Calculated properties

bulk diffusion of Sb in Ru was studied in r2SCAN (remark: this method missed its lab check), where its Ea (diffusion, incl. any defect formation) equals 4.74 eV.

Within r2SCAN, As diffusion along the coincidence interface of Rh(111) with Ti-terminated TiN(111) (matched at 16:13 surface cells, rotated by 13.9°, TiN strained by -0.4% and -0.4%) (remark: this method missed its lab check; an idealized interface) is found to have a total activation energy for diffusion along [1̄01] of 2.71 eV, a total activation energy for diffusion along [12̄1] of 2.71 eV, a minimum activation energy over directions, referenced to bulk diffusion of -0.03 eV and an activation energy in the easiest direction minus the bulk value, plus the segregation energy of -0.23 eV.

N diffusion along the Σ3 (110) twist grain boundary in bcc Mo was studied in RPBE (remark: the same calculation in r2SCAN missed its lab check), where its total activation energy for diffusion along [11̄2] equals 1.50 eV, its total activation energy for diffusion along [11̄1̄] equals 1.51 eV, its minimum activation energy over directions, referenced to bulk diffusion equals 0.81 eV and its activation energy in the easiest direction minus the bulk value, plus the segregation energy equals -0.44 eV.

Cl diffusion along the Σ7 (111) twist grain boundary in fcc Cu was studied in RPBE (remark: the same calculation in r2SCAN missed its lab check), where its total activation energy for diffusion along [32̄1̄] equals 1.17 eV, its total activation energy for diffusion along [145̄] equals 1.17 eV, its minimum activation energy over directions, referenced to bulk diffusion equals -0.07 eV and its activation energy in the easiest direction minus the bulk value, plus the segregation energy equals -0.57 eV.